Relaxed structures from a DFT study of Mn on Ga's site at the perfect screw dislocation in GaAs (F-43m)

They can include metastable forms and reference structures, such as a clean host or a free molecule. Learned potentials proposed many of the starting structures, and made any amorphous part.

The defect in the dipole's cell (As288Ga287Mn, charge -2, net moment 4 μB), relaxed in r2SCAN:
576
Lattice="21.2493 -19.6576 2.0034 20.655 19.6576 -2.0062 0 0 16.0337" pbc="T T T"
Ga 30.107 10.245 -0.962
Ga 13.836 6.887 -0.684
As 13.842 9.341 -0.748
As 27.777 9.473 -0.747
As 25.467 6.182 -0.56
Ga 16.154 10.176 -0.598
Ga 23.125 10.26 -0.563
As 16.152 12.631 -0.557
Ga 25.432 13.563 -0.583
As 18.51 6.118 -0.508
Ga 20.82 6.96 -0.487
As 20.811 9.417 -0.527
As 23.116 12.717 -0.5
Ga 18.459 13.472 -0.468
Ga 18.534 3.663 -0.367
As 18.438 15.926 -0.318
Ga 20.736 16.78 -0.287
Ga 40.718 0.393 0.037
As 20.658 19.23 -0.022
Ga 5.791 0.477 0.111
Ga 14.11 -2.947 0.378
Ga 27.967 -2.843 0.448
Ga 30.008 0.528 0.352
As 5.692 2.921 0.384
Ga 35.973 3.601 0.444
As 33.668 2.726 0.62
Ga 8.011 3.698 0.618
As 11.838 -3.852 0.721
As 8.009 6.166 0.728
As 30.401 -6.949 0.818
Ga 11.811 -6.267 0.781
Ga 31.287 6.959 0.915
Ga 10.331 6.946 1.049
As 10.337 9.407 0.969
As 31.291 9.418 0.991
As 9.462 -6.958 1.131
Ga 32.717 -6.142 1.171
As 28.941 6.256 1.221
Ga 12.666 10.19 1.205
As 32.646 -3.698 1.29
As 12.717 2.767 1.316
Ga 28.952 3.831 1.291
Ga 26.615 10.283 1.301
As 15.015 6.082 1.366
As 17.324 9.374 1.425
As 24.297 9.452 1.426
As 26.615 12.742 1.374
Ga 14.973 13.455 1.43
Ga 7.055 -2.757 1.541
Ga 15.019 3.62 1.508
As 21.992 6.152 1.525
Ga 17.328 6.916 1.471
Ga 24.303 6.996 1.452
Ga 19.635 10.214 1.478
As 19.625 12.669 1.531
Ga 21.934 13.513 1.529
As 4.749 -3.636 1.595
Ga 34.969 -2.957 1.587
As 26.664 2.905 1.577
As 10.675 -0.596 1.73
As 19.711 2.846 1.673
Ga 22.014 3.695 1.663
As 21.901 15.965 1.688
As 34.854 -0.502 1.945
Ga 12.908 0.339 1.905
Ga 26.615 0.434 1.894
As 17.506 -0.458 2.005
As 24.344 -0.4 1.977
Ga 2.281 0.436 2.008
Ga 19.796 0.397 1.958
Ga 37.182 0.357 2.026
As 6.96 -0.323 2.096
As 20.003 -16.813 2.299
Ga 22.307 -15.96 2.31
As 22.193 -3.695 2.278
Ga 17.567 -2.908 2.267
Ga 24.496 -2.844 2.308
As 22.281 -13.506 2.444
As 19.92 -6.992 2.438
Ga 22.23 -6.148 2.437
As 15.268 -3.754 2.396
As 37.162 2.805 2.399
Ga 4.538 3.73 2.404
Ga 17.623 -12.748 2.496
Ga 24.593 -12.668 2.514
As 17.618 -10.29 2.545
As 24.587 -10.213 2.54
Ga 19.932 -9.448 2.49
Ga 15.279 -6.204 2.536
As 29.218 -3.625 2.492
As 15.307 -13.589 2.6
As 26.894 -6.919 2.585
Ga 26.898 -9.366 2.668
Ga 29.209 -6.069 2.737
Ga 10.623 -2.889 2.685
As 9.174 3.012 2.72
Ga 12.966 -9.47 2.764
As 12.968 -7.023 2.776
Ga 32.478 3.641 2.761
As 32.477 6.108 2.846
Ga 30.063 0.614 2.978
Ga 30.112 10.255 3.05
Ga 9.085 0.606 3.089
As 11.522 6.111 3.122
As 33.912 -7.02 3.195
Ga 8.287 -6.091 3.202
Ga 11.524 3.642 3.214
As 30.124 3.03 3.257
Ga 13.84 6.918 3.326
Ga 27.783 7.011 3.282
As 13.832 9.379 3.26
As 27.784 9.467 3.278
As 8.314 -3.627 3.385
Mn 31.49 -2.865 3.367
Ga 16.151 10.191 3.41
Ga 23.122 10.252 3.446
As 16.143 12.646 3.448
Ga 25.427 13.552 3.418
As 18.505 6.108 3.499
As 25.469 6.185 3.451
Ga 20.816 6.953 3.518
As 20.809 9.41 3.48
As 23.114 12.707 3.506
Ga 18.453 13.482 3.542
As 36.21 -3.75 3.574
As 16.218 2.805 3.572
Ga 18.526 3.651 3.641
Ga 25.493 3.729 3.566
Ga 38.508 -2.911 3.7
Ga 3.547 -2.834 3.656
As 23.187 2.885 3.686
As 18.425 15.938 3.692
Ga 20.726 16.788 3.725
As 27.912 -0.333 3.872
Ga 16.275 0.365 3.949
As 13.964 -0.49 4.028
As 38.446 -0.458 3.96
As 3.384 -0.395 3.995
As 20.96 -0.426 3.99
Ga 23.24 0.433 3.962
Ga 40.738 0.397 4.008
As 20.632 19.238 4
Ga 5.654 0.438 4.074
Ga 33.86 0.378 4.107
As 23.482 -16.772 4.289
Ga 18.818 -16.008 4.335
As 18.736 -3.729 4.287
Ga 21.035 -2.876 4.254
Ga 18.76 -6.181 4.436
As 25.692 -3.639 4.374
Ga 14.082 -2.93 4.386
Ga 28.009 -2.784 4.373
As 31.655 -0.548 4.44
As 5.711 2.908 4.393
As 18.799 -13.548 4.478
As 25.766 -13.472 4.524
Ga 21.112 -12.703 4.457
As 21.104 -10.245 4.496
Ga 23.42 -9.402 4.528
As 16.452 -7.021 4.527
As 23.41 -6.944 4.466
Ga 25.726 -6.097 4.546
Ga 35.987 3.643 4.467
Ga 14.145 -12.757 4.65
Ga 16.457 -9.474 4.566
Ga 28.08 -12.644 4.693
As 14.145 -10.306 4.718
As 28.082 -10.191 4.694
As 11.76 -3.685 4.716
As 33.689 2.803 4.665
Ga 8.002 3.836 4.678
As 7.989 6.259 4.75
As 30.421 -6.934 4.813
Ga 11.766 -6.154 4.788
Ga 30.409 -9.39 4.915
Ga 31.284 6.944 4.917
As 10.341 9.421 4.976
As 31.288 9.405 4.995
As 9.452 -6.942 5.148
Ga 10.336 6.962 5.056
Ga 32.779 -6.241 5.203
As 28.963 6.167 5.247
Ga 12.67 10.184 5.249
As 32.85 -3.837 5.269
As 12.72 2.735 5.342
Ga 26.606 10.295 5.306
Ga 28.961 3.699 5.363
As 15.014 6.071 5.368
As 17.325 9.372 5.427
As 24.294 9.449 5.435
As 26.605 12.747 5.384
Ga 7.061 -2.807 5.513
Ga 15.023 3.605 5.521
As 21.988 6.153 5.532
Ga 17.327 6.913 5.478
Ga 24.299 6.991 5.462
Ga 19.638 10.214 5.483
As 19.631 12.671 5.533
Ga 14.983 13.444 5.457
Ga 21.942 13.518 5.534
As 4.746 -3.654 5.595
Ga 35.088 -2.969 5.628
Ga 9.047 0.549 5.65
As 26.645 2.919 5.589
As 19.71 2.846 5.679
Ga 22.014 3.698 5.666
As 21.913 15.974 5.689
Ga 19.777 0.395 5.941
Ga 26.751 0.475 5.856
As 17.496 -0.464 5.965
As 35.14 -0.507 5.96
As 6.833 -0.386 6.024
As 24.443 -0.382 5.981
Ga 37.373 0.377 6.033
Ga 12.833 0.311 6.056
Ga 2.273 0.435 6.053
As 20.006 -16.811 6.301
Ga 22.31 -15.963 6.312
As 22.21 -3.683 6.293
Ga 17.559 -2.911 6.264
Ga 24.515 -2.827 6.325
As 22.289 -13.506 6.45
Ga 22.241 -6.138 6.448
As 15.262 -3.761 6.386
As 37.198 2.815 6.399
Ga 4.535 3.728 6.388
Ga 17.633 -12.73 6.507
Ga 24.602 -12.662 6.522
As 24.594 -10.207 6.547
Ga 19.939 -9.437 6.501
As 19.929 -6.982 6.45
Ga 15.277 -6.212 6.534
As 29.249 -3.637 6.546
As 15.321 -13.559 6.619
As 17.626 -10.275 6.557
As 26.908 -6.919 6.59
As 9.164 2.865 6.65
Ga 12.962 -9.478 6.744
Ga 26.913 -9.376 6.669
As 12.961 -7.028 6.736
Ga 29.234 -6.093 6.749
Ga 10.623 -2.968 6.834
Ga 32.439 3.646 6.797
As 32.46 6.111 6.863
As 31.662 -0.574 6.979
As 10.711 -0.546 7.01
As 11.508 6.094 7.124
Ga 30.108 10.245 7.055
Ga 8.273 -6.089 7.221
Ga 31.603 -3.017 7.15
Ga 11.477 3.625 7.187
As 33.919 -7.027 7.264
As 30.128 2.872 7.348
Ga 13.838 6.88 7.332
Ga 27.774 7.024 7.259
As 13.847 9.333 7.265
As 27.777 9.471 7.27
As 8.283 -3.633 7.414
Ga 16.158 10.172 7.42
Ga 25.432 13.563 7.433
As 18.511 6.117 7.507
As 25.468 6.18 7.457
Ga 20.821 6.96 7.529
As 20.812 9.416 7.489
Ga 23.125 10.26 7.454
As 16.159 12.626 7.46
As 23.117 12.717 7.516
Ga 18.465 13.471 7.55
As 36.241 -3.762 7.63
As 16.236 2.807 7.587
Ga 18.534 3.663 7.649
Ga 25.487 3.723 7.601
Ga 38.528 -2.91 7.736
Ga 3.563 -2.826 7.66
As 23.179 2.885 7.691
As 18.451 15.925 7.705
Ga 20.746 16.781 7.733
Ga 33.816 0.334 7.89
Ga 23.233 0.433 7.934
As 14.154 -0.503 8.024
As 38.453 -0.461 8.031
As 3.483 -0.381 8.006
As 20.938 -0.422 7.981
As 27.792 -0.387 7.964
Ga 16.401 0.367 7.959
As 20.662 19.231 7.995
Ga 40.731 0.4 8.051
Ga 5.791 0.477 8.127
As 23.475 -16.769 8.301
Ga 18.839 -15.989 8.344
As 18.724 -3.723 8.292
Ga 21.025 -2.872 8.257
Ga 18.753 -6.177 8.443
As 25.708 -3.654 8.385
Ga 14.108 -2.947 8.394
Ga 29.995 0.561 8.354
As 5.691 2.921 8.4
As 18.812 -13.536 8.484
As 25.767 -13.472 8.535
Ga 21.122 -12.696 8.463
As 21.112 -10.242 8.503
Ga 23.426 -9.401 8.536
As 16.442 -7.016 8.537
As 23.415 -6.946 8.475
Ga 28.03 -2.813 8.452
Ga 35.982 3.611 8.46
Ga 16.448 -9.471 8.576
Ga 25.732 -6.107 8.555
As 33.677 2.743 8.639
Ga 8.011 3.696 8.634
Ga 14.133 -12.746 8.663
Ga 28.076 -12.626 8.736
As 14.127 -10.285 8.729
As 28.08 -10.176 8.72
As 11.837 -3.852 8.737
As 8.009 6.164 8.744
As 30.409 -6.938 8.834
Ga 11.81 -6.267 8.797
Ga 30.415 -9.401 8.932
Ga 31.287 6.961 8.933
As 10.337 9.401 8.986
As 31.291 9.419 9.009
As 9.461 -6.958 9.148
Ga 10.333 6.939 9.065
Ga 32.721 -6.144 9.209
As 28.941 6.257 9.243
Ga 12.67 10.169 9.218
As 32.706 -3.661 9.314
As 12.716 2.766 9.331
Ga 28.955 3.834 9.322
Ga 26.615 10.282 9.318
As 15.017 6.076 9.382
As 17.327 9.37 9.442
As 24.297 9.452 9.442
As 26.615 12.742 9.39
Ga 14.983 13.444 9.448
Ga 15.019 3.616 9.524
As 21.992 6.152 9.541
Ga 17.329 6.913 9.488
Ga 24.304 6.995 9.469
Ga 19.638 10.212 9.495
As 19.629 12.667 9.548
Ga 21.937 13.512 9.546
As 4.748 -3.636 9.611
Ga 35.037 -2.932 9.613
Ga 7.055 -2.758 9.557
As 26.666 2.904 9.597
As 10.675 -0.597 9.747
As 19.711 2.847 9.69
Ga 22.013 3.695 9.679
As 21.906 15.965 9.708
As 34.895 -0.485 9.947
Ga 12.906 0.338 9.921
Ga 26.61 0.431 9.915
As 17.505 -0.457 10.021
As 24.34 -0.398 9.994
Ga 2.284 0.436 10.025
Ga 19.796 0.398 9.974
Ga 37.218 0.369 10.037
As 6.959 -0.324 10.113
As 20.01 -16.807 10.315
Ga 22.313 -15.954 10.326
As 22.2 -3.693 10.293
Ga 17.563 -2.907 10.282
Ga 24.505 -2.84 10.325
As 15.266 -3.754 10.411
As 37.171 2.812 10.415
Ga 4.538 3.728 10.421
As 22.287 -13.499 10.461
Ga 17.627 -12.743 10.512
Ga 24.6 -12.661 10.531
Ga 19.935 -9.445 10.506
As 19.924 -6.99 10.454
Ga 22.234 -6.145 10.452
As 15.312 -13.582 10.617
As 17.621 -10.285 10.561
As 24.597 -10.203 10.557
As 26.914 -6.901 10.608
Ga 15.278 -6.204 10.553
As 29.27 -3.622 10.605
Ga 26.911 -9.356 10.686
Ga 10.622 -2.89 10.701
As 9.173 3.01 10.737
Ga 12.966 -9.47 10.781
As 12.967 -7.023 10.793
Ga 29.249 -6.092 10.782
Ga 32.477 3.639 10.776
Ga 30.023 0.609 10.939
As 32.475 6.106 10.864
Ga 9.084 0.604 11.106
As 11.522 6.106 11.139
Ga 30.111 10.255 11.067
As 33.924 -7.04 11.208
Ga 8.287 -6.091 11.219
Ga 11.524 3.638 11.23
As 30.128 3.015 11.285
Ga 13.842 6.909 11.341
Ga 27.781 7.012 11.302
As 13.836 9.367 11.274
As 27.783 9.467 11.296
As 8.313 -3.628 11.402
Ga 31.569 -2.912 11.368
Ga 16.153 10.184 11.427
Ga 25.427 13.552 11.435
As 18.505 6.107 11.517
As 25.468 6.185 11.468
Ga 20.816 6.953 11.535
As 20.809 9.409 11.497
Ga 23.122 10.252 11.463
As 16.147 12.64 11.467
As 23.115 12.707 11.524
As 36.226 -3.759 11.598
As 16.217 2.805 11.59
Ga 25.491 3.728 11.585
Ga 18.456 13.479 11.559
Ga 38.524 -2.912 11.723
Ga 3.55 -2.834 11.674
As 23.185 2.885 11.702
Ga 18.526 3.651 11.658
As 18.428 15.934 11.714
Ga 20.728 16.786 11.744
As 27.906 -0.336 11.9
As 13.963 -0.49 12.045
As 38.454 -0.459 11.979
As 3.384 -0.395 12.013
As 20.957 -0.425 12.006
Ga 16.275 0.365 11.967
Ga 23.238 0.435 11.982
Ga 40.745 0.397 12.028
As 20.63 19.235 12.022
Ga 5.654 0.437 12.092
Ga 33.895 0.362 12.095
As 23.483 -16.772 12.306
As 18.731 -3.729 12.3
Ga 21.028 -2.876 12.264
As 31.659 -0.571 12.345
Ga 18.827 -16.002 12.352
As 25.692 -3.639 12.391
Ga 14.081 -2.93 12.403
As 5.71 2.906 12.41
As 18.802 -13.545 12.494
As 25.764 -13.475 12.541
Ga 21.115 -12.7 12.474
As 21.106 -10.243 12.512
Ga 23.422 -9.401 12.545
As 16.45 -7.023 12.544
As 23.411 -6.944 12.481
Ga 18.758 -6.182 12.45
Ga 28.002 -2.778 12.453
Ga 35.981 3.628 12.484
Ga 16.456 -9.476 12.582
Ga 25.727 -6.097 12.567
Ga 14.144 -12.76 12.667
Ga 28.078 -12.651 12.71
As 14.144 -10.307 12.736
As 28.077 -10.2 12.713
As 11.76 -3.685 12.733
As 33.678 2.782 12.677
Ga 8.001 3.832 12.695
Ga 11.765 -6.154 12.805
As 7.987 6.255 12.767
Ga 30.406 -9.422 12.94
As 30.412 -6.968 12.852
Ga 31.281 6.942 12.935
As 10.339 9.408 12.999
As 31.287 9.403 13.013
Ga 10.336 6.952 13.076
As 9.451 -6.941 13.165
Ga 32.768 -6.303 13.206
As 32.803 -3.89 13.275
As 28.961 6.163 13.265
Ga 12.669 10.172 13.257
Ga 26.605 10.297 13.323
As 12.72 2.735 13.36
Ga 28.959 3.695 13.385
As 15.013 6.071 13.388
As 17.324 9.371 13.446
As 26.605 12.748 13.401
Ga 7.063 -2.807 13.531
Ga 15.022 3.606 13.54
As 21.987 6.153 13.549
Ga 17.327 6.912 13.496
Ga 24.298 6.992 13.479
As 24.294 9.449 13.452
Ga 19.638 10.213 13.501
Ga 14.977 13.442 13.469
As 4.748 -3.654 13.613
Ga 35.071 -2.968 13.619
As 26.642 2.918 13.607
As 19.631 12.67 13.551
Ga 21.941 13.517 13.551
Ga 9.047 0.549 13.668
As 19.709 2.846 13.696
Ga 22.012 3.698 13.684
As 21.914 15.973 13.707
Ga 26.751 0.475 13.891
As 17.495 -0.464 13.982
As 35.131 -0.516 13.973
As 6.833 -0.386 14.041
As 24.44 -0.383 13.997
Ga 19.776 0.395 13.958
Ga 37.372 0.366 14.05
Ga 12.833 0.311 14.074
Ga 2.272 0.433 14.072
As 20.007 -16.812 14.319
Ga 22.31 -15.964 14.33
As 22.193 -3.687 14.301
Ga 17.558 -2.912 14.28
Ga 24.492 -2.83 14.332
As 15.262 -3.762 14.402
As 37.191 2.805 14.416
Ga 4.533 3.725 14.406
As 22.287 -13.508 14.467
Ga 17.629 -12.738 14.524
Ga 24.599 -12.666 14.54
Ga 19.935 -9.442 14.517
As 19.924 -6.986 14.465
Ga 22.234 -6.142 14.462
As 15.315 -13.571 14.636
As 17.622 -10.281 14.573
As 24.589 -10.212 14.564
As 26.898 -6.929 14.61
Ga 15.276 -6.212 14.551
As 29.219 -3.65 14.585
Ga 26.908 -9.385 14.689
As 9.164 2.864 14.668
Ga 12.961 -9.48 14.761
As 12.961 -7.029 14.753
Ga 29.22 -6.107 14.781
Ga 32.427 3.636 14.819
Ga 10.624 -2.968 14.852
As 31.644 -0.618 14.94
As 32.458 6.103 14.878
As 10.711 -0.546 15.028
As 11.507 6.094 15.145
Ga 8.274 -6.088 15.239
Ga 31.58 -3.056 15.18
Ga 11.477 3.625 15.206
As 33.917 -7.042 15.272
Ga 27.773 7.026 15.274
As 8.284 -3.633 15.432
As 30.123 2.848 15.363
As 36.209 -3.765 15.637
As 16.235 2.809 15.605
Ga 25.484 3.725 15.619
Ga 38.505 -2.917 15.745
Ga 3.563 -2.827 15.678
As 23.178 2.884 15.708
Ga 33.79 0.307 15.904
As 14.154 -0.502 16.042
As 3.483 -0.382 16.025
As 20.937 -0.423 15.998
As 27.793 -0.403 15.985
Ga 16.401 0.368 15.977
Ga 23.233 0.431 15.953
As 38.436 -0.469 16.055
As 23.473 -16.772 16.319
As 18.722 -3.725 16.309
Ga 21.022 -2.873 16.273
Ga 18.834 -15.996 16.361
As 25.659 -3.666 16.382
As 18.806 -13.543 16.502
Ga 21.116 -12.703 16.48
As 21.104 -10.248 16.519
As 23.401 -6.956 16.489
Ga 18.751 -6.18 16.46
As 25.764 -13.476 16.553
Ga 16.446 -9.475 16.592
Ga 23.417 -9.409 16.553
As 16.44 -7.019 16.554
Ga 25.713 -6.116 16.571
Ga 14.129 -12.752 16.68
As 14.125 -10.289 16.746
As 28.074 -10.184 16.738
Ga 28.072 -12.631 16.753
Ga 30.407 -9.405 16.949
